First-principles data

## molybdenum(V) fluoride (MoF5) (C2/c)
r²SCAN+U+rVV10 results
depth of the other spin channel's band edge below the valence band maximum: 2.53 eV
fully spin-polarised energy range at the bottom of the conduction band: 0.53 eV

## KIn2PuI6 (R3)
r²SCAN+U results
depth of the other spin channel's band edge below the valence band maximum: 0.07 eV
fully spin-polarised energy range at the bottom of the conduction band: 1.75 eV

## Cu3Mo4O12 (R-3)
r²SCAN+U results
depth of the other spin channel's band edge below the valence band maximum: 0.51 eV
fully spin-polarised energy range at the bottom of the conduction band: 0.83 eV

## Co2ScSnO6 (R3)
r²SCAN+U results
depth of the other spin channel's band edge below the valence band maximum: 0.10 eV
fully spin-polarised energy range at the bottom of the conduction band: 0.21 eV

## Rb2CaMnF6 (Fm-3m)
r²SCAN+U results
depth of the other spin channel's band edge below the valence band maximum: 3.10 eV
fully spin-polarised energy range at the bottom of the conduction band: 0.30 eV

## NaPdInF6 (P-31c)
r²SCAN results
depth of the other spin channel's band edge below the valence band maximum: 0.33 eV
fully spin-polarised energy range at the bottom of the conduction band: 1.14 eV

## C13H9CuN3O3S2 (P-1)
r²SCAN+rVV10 results
depth of the other spin channel's band edge below the valence band maximum: 0.04 eV
fully spin-polarised energy range at the bottom of the conduction band: 0.45 eV

## CoRh2TiO6 (R3)
r²SCAN+U results
depth of the other spin channel's band edge below the valence band maximum: 0.06 eV
fully spin-polarised energy range at the bottom of the conduction band: 0.03 eV

## CaMgVF6 (P-31c)
r²SCAN+U results
depth of the other spin channel's band edge below the valence band maximum: 5.09 eV
fully spin-polarised energy range at the bottom of the conduction band: 0.26 eV

## Sr4CoMn2O9 (P1)
r²SCAN+U results
depth of the other spin channel's band edge below the valence band maximum: 0.00 eV
fully spin-polarised energy range at the bottom of the conduction band: 0.00 eV

## Np(HF2)F4 (C2/m)
r²SCAN+rVV10 results
depth of the other spin channel's band edge below the valence band maximum: 2.44 eV
fully spin-polarised energy range at the bottom of the conduction band: 0.44 eV

## Y2MnPdO6 (P21/c)
r²SCAN+U results
depth of the other spin channel's band edge below the valence band maximum: 1.17 eV
fully spin-polarised energy range at the bottom of the conduction band: 0.29 eV

## RbAgPuCl5 (C2/c)
r²SCAN+U results
depth of the other spin channel's band edge below the valence band maximum: 0.66 eV
fully spin-polarised energy range at the bottom of the conduction band: 1.56 eV

## Fr2RbCmF6 (Fm-3m)
r²SCAN results
depth of the other spin channel's band edge below the valence band maximum: 2.73 eV
fully spin-polarised energy range at the bottom of the conduction band: 0.10 eV

## Tl6Fe3Br14 (P1)
r²SCAN+U+rVV10 results
depth of the other spin channel's band edge below the valence band maximum: 0.18 eV
fully spin-polarised energy range at the bottom of the conduction band: 0.01 eV

## MnSn2F11 (C2)
r²SCAN+U results
depth of the other spin channel's band edge below the valence band maximum: 0.37 eV
fully spin-polarised energy range at the bottom of the conduction band: 2.13 eV

## K2MnBr6 (P21/c)
r²SCAN+U+rVV10 results
depth of the other spin channel's band edge below the valence band maximum: 0.03 eV
fully spin-polarised energy range at the bottom of the conduction band: 2.60 eV

## Na3Bi2MnS6 (C2/m)
r²SCAN results
depth of the other spin channel's band edge below the valence band maximum: 0.14 eV
fully spin-polarised energy range at the bottom of the conduction band: 1.85 eV

## In3PuS6 (P21/m)
r²SCAN results
depth of the other spin channel's band edge below the valence band maximum: 0.88 eV
fully spin-polarised energy range at the bottom of the conduction band: 0.17 eV

## Y6TcO12 (R-3)
r²SCAN results
depth of the other spin channel's band edge below the valence band maximum: 1.11 eV
fully spin-polarised energy range at the bottom of the conduction band: 0.41 eV

## BaLa2CuO5 (I4cm)
r²SCAN+U results
depth of the other spin channel's band edge below the valence band maximum: 0.10 eV
fully spin-polarised energy range at the bottom of the conduction band: 2.20 eV

## CaNpF6 (Fm-3m)
r²SCAN+U results
depth of the other spin channel's band edge below the valence band maximum: 2.75 eV
fully spin-polarised energy range at the bottom of the conduction band: 0.24 eV

## RbBe2MoF8 (R-3)
r²SCAN+U results
depth of the other spin channel's band edge below the valence band maximum: 1.97 eV
fully spin-polarised energy range at the bottom of the conduction band: 0.15 eV

## NaCaNpCl6 (P-31c)
r²SCAN+U results
depth of the other spin channel's band edge below the valence band maximum: 2.00 eV
fully spin-polarised energy range at the bottom of the conduction band: 0.84 eV

## CrSeCl (P3m1)
r²SCAN+rVV10 results
depth of the other spin channel's band edge below the valence band maximum: 0.09 eV
fully spin-polarised energy range at the bottom of the conduction band: 0.56 eV

## SrNi3(CO3)4 (R32)
r²SCAN+U results
depth of the other spin channel's band edge below the valence band maximum: 0.21 eV
fully spin-polarised energy range at the bottom of the conduction band: 0.15 eV

## NaNpO2(CO3) (Pmn21)
r²SCAN+U results
depth of the other spin channel's band edge below the valence band maximum: 1.18 eV
fully spin-polarised energy range at the bottom of the conduction band: 0.26 eV

## K2U(BO3)2 (R-3m)
r²SCAN+U results
depth of the other spin channel's band edge below the valence band maximum: 1.98 eV
fully spin-polarised energy range at the bottom of the conduction band: 0.87 eV

## La3FeO6 (Cmc21)
r²SCAN+U results
depth of the other spin channel's band edge below the valence band maximum: 0.44 eV
fully spin-polarised energy range at the bottom of the conduction band: 1.06 eV

## Mg2NiO3 (P-3m1)
r²SCAN+U results
depth of the other spin channel's band edge below the valence band maximum: 0.46 eV
fully spin-polarised energy range at the bottom of the conduction band: 0.46 eV

## C4H20Cl4CoN2O4 (P-1)
r²SCAN+U+rVV10 results
depth of the other spin channel's band edge below the valence band maximum: 0.02 eV
fully spin-polarised energy range at the bottom of the conduction band: 1.45 eV

## rubidium gadolinium bis(molybdate) (RbGdMo2O8) (P-3m1)
r²SCAN results
depth of the other spin channel's band edge below the valence band maximum: 0.00 eV
fully spin-polarised energy range at the bottom of the conduction band: 0.14 eV